{"compound": "SnSbSeSF", "space_group": "C2/m", "method": "HSE06+D3", "V/N [Å3/atom]": 22.3}